Simulation summary

| compound | case | theory | remark | result |
|---|---|---|---|---|
| F-terminated Si(111) with one F per top-layer Si atom | etch step (*Si)3Si• + IF5(g) → (*Si)3SiF + IF4(g) (the dangling bond taking F from IF5), simulation cell with a 1.15 nm² cross-section parallel to the surface | HSE06-D3(BJ)//r2SCAN+rVV10 with a CCSD(T) cluster correction | this method missed its lab check on barriers; semilocal DFT tends to lower or remove radicals' barriers | activation barrier (from the adsorbed state) 0.38 eV; transition-state energy (relative to the separated reactants) 0.05 eV; reverse barrier (from the adsorbed products) 1.83 eV; overall barrier (largest rise from any state to a later one, desorption included) 0.38 eV |
| pristine Ru(0001) | surface Ru atom (bonded to 9 Ru, and to C of the adsorbate; level with the adsorbate-free surface's top heavy atom; one of 3 alike) beside intact adsorbed benzene, 0.99 nm⁻² coverage | RPBE ΔSCF on r2SCAN+rVV10 geometries | its lab check passed, but had no case like this | core-level Ru 3d5/2 binding energy (from the Fermi level, calibrated to one measured line) 279.75 eV; core-level Ru 3d5/2 binding-energy shift (relative to the substrate's own line) -0.24 eV |